Simulation summary

We ran r²SCAN on B$_7$NSb$_6$ [#119] and found that its cell volume per atom is 16.3 A^3/atom.
When In$_2$Pd$_5$Sc [#139] is calculated with PET-OMat-S (machine-learned potential), the cell volume per atom is 17.1 A^3/atom.